First-principles data

With hybrid DFT (HSE06), we obtain for the (01$\bar{1}$) face of AgBSe$_2$ [P$\bar{1}$] (top layer Se, then B and Ag, from the bulk band edges) an ionization potential of 5.95 eV.
With hybrid DFT (HSE06), we obtain for the (100) face of CaMgSi [Pnma] (top layer Ca, then Mg, from the bulk band edges) an ionization potential of 2.09 eV.
Calculations on the (001) face of MgHgO$_2$ [C2/c] (top layer O, then MgHg, from the bulk band edges) with DFT (r2SCAN) yield an ionization potential of 5.97 eV.
With hybrid DFT (HSE06), we obtain for the (001) face of AgCuCdGeSe$_4$ [I$\bar{4}$] (top layer half a layer of AgCu, then 2 Se, from the bulk band edges) an ionization potential of 5.24 eV.
With DFT (r2SCAN), we obtain for the (010) face of SrPO$_3$F [P2$_1$/c] (top layer O, then O, from the bulk band edges) an ionization potential of 7.71 eV.
Calculations on the (010) face of Ba$_2$Sr$_3$Sb$_4$ [P2$_1$/c] (top layer Ba, then Sr, from the bulk band edges) with hybrid DFT (HSE06) yield an ionization potential of 2.74 eV.
With hybrid DFT (HSE06), we obtain for the (111) face of half-Heusler YNiBi [F$\bar{4}$3m] (top layer Bi, then Ni, from the bulk band edges) an ionization potential of 4.76 eV.
Calculations on the (110) face of cubic K$_2$SiF$_6$ (top layer 2 F, then K$_2$SiF$_2$, from the bulk band edges) with DFT (r2SCAN) yield an ionization potential of 9.10 eV.
With DFT (r2SCAN), we obtain for the (111) face of LiSCN [Pnma] (top layer S (out of LiS), then LiN, S, C, C and LiN, from the bulk band edges) an ionization potential of 6.09 eV.
Calculations on the (010) face of CuCo$_3$(PO$_4$)$_4$ [Pm] (top layer 2 O, then Co$_2$P$_2$O$_4$, 2 O and 2 O, from the bulk band edges) with DFT (r2SCAN) yield an ionization potential of 8.04 eV.
Calculations on the (001) face of Mg$_4$TiN$_4$ [P$\bar{1}$] (top layer half a layer of Mg, then N, from the bulk band edges) with hybrid DFT (HSE06) yield an ionization potential of 4.66 eV.
Calculations on the (001) surface of PtS [P42/m] (ending in half a plane of Pt over 2 S, from the bulk band edges) with DFT (r2SCAN) yield an ionization potential of 6.03 eV.
Calculations on the (110) surface of Bi3GaS6 [Cmc21] (ending in S over Bi, S and S, from the bulk band edges) with r²SCAN+rVV10 yield an ionization potential of 6.14 eV.
Calculations on the (0001) face of InAl$_{11}$O$_{17}$ [P6$_3$/mmc] (top layer half a layer of InO, then Al, from the bulk band edges) with DFT (r2SCAN) yield an ionization potential of 5.86 eV.
With DFT (r2SCAN), we obtain for the (010) face of NaCuZr$_2$F$_{11}$ [P$\bar{1}$] (top layer F, then F and Zr, from the bulk band edges) an ionization potential of 7.71 eV.
Calculations on the (11-20) surface of Bi6SeO12 [R-3] (ending in Bi over O and BiO, from the bulk band edges) with DFT (r2SCAN) yield an ionization potential of 4.94 eV.
Calculations on the (110) surface of InSe [Pnnm] (ending in Se over Se and In, from the bulk band edges) with r²SCAN+rVV10 yield an ionization potential of 5.61 eV.
Calculations on the (110) face of Na$_2$Li$_2$B$_2$O$_5$ [Cmcm] (top layer half a layer of Na, then Na, from the bulk band edges) with DFT (r2SCAN) yield an ionization potential of 4.59 eV.
Calculations on the (102) face of defect chalcopyrite CdGa$_2$Se$_4$ (top layer Se, then CdGa$_2$Se$_3$, from the bulk band edges) with r²SCAN+rVV10 yield an ionization potential of 6.40 eV.
With hybrid DFT (HSE06), we obtain for the (010) surface of Bi2AlSe2BrCl4 [P-1] (ending in Cl over half a plane of Br and Bi, from the bulk band edges) an ionization potential of 6.90 eV.
With DFT (r2SCAN), we obtain for the (101) face of BaNd$_2$CoS$_5$ [I4/mcm] (top layer half a layer of S, then Nd, from the bulk band edges) (remark: 4f levels left out) an ionization potential of 5.65 eV.
With DFT (r2SCAN), we obtain for the (100) face of Al$_2$AsP [P$\bar{4}$m2] (top layer AlP, then AlAs, from the bulk band edges) an ionization potential of 5.68 eV.
Calculations on the (111) surface of UH8C14O6 [C2/m] (ending in O over H, from the bulk band edges) with r²SCAN+rVV10 yield an ionization potential of 6.61 eV.
With r²SCAN+rVV10, we obtain for the (100) surface of Ba2SrAs4 [Fdd2] (ending in As over As and Ba2Sr, from the bulk band edges) an ionization potential of 3.38 eV.
With DFT (r2SCAN), we obtain for the (131) face of Ca$_5$P$_8$ [C2/m] (top layer P, then P and Ca$_5$P$_4$, from the bulk band edges) an ionization potential of 4.42 eV.
With hybrid DFT (HSE06), we obtain for the (11$\bar{1}$) face of RbVF$_4$·2H$_2$O [C2/c] (top layer Rb, then H, from the bulk band edges) an ionization potential of 5.49 eV.
With hybrid DFT (HSE06), we obtain for the (010) face of SrGa$_2$O$_4$ [Ama2] (top layer Sr$_2$O$_2$, then Ga$_2$O$_2$, from the bulk band edges) an ionization potential of 6.45 eV.
With hybrid DFT (HSE06), we obtain for the (110) face of ScCrF$_6$ [Fm$\bar{3}$m] (top layer half a layer of F, then ScCrF$_2$, from the bulk band edges) an ionization potential of 10.59 eV.
Calculations on the (100) surface of Mg2Si2AsP3 [C2] (ending in half a plane of AsP over MgSi, from the bulk band edges) with DFT (r2SCAN) yield an ionization potential of 5.79 eV.
Calculations on the (010) face of CdZnTeSe [Cc] (top layer CdTe, then ZnSe, from the bulk band edges) with hybrid DFT (HSE06) yield an ionization potential of 5.87 eV.
With hybrid DFT (HSE06), we obtain for the (100) face of DyAgSe$_2$ [I4$_1$md] (top layer DyAgSe$_2$, then DyAgSe$_2$, from the bulk band edges) (remark: 4f levels left out) an ionization potential of 4.47 eV.
Calculations on the (101) face of GaAlTeO$_6$ [P4$_2$nm] (top layer O, then Al, from the bulk band edges) with DFT (r2SCAN) yield an ionization potential of 7.51 eV.